Calculated properties

r²SCAN gives ZnCoLa (P-62m, #189) an E_form of -0.05 eV/atom.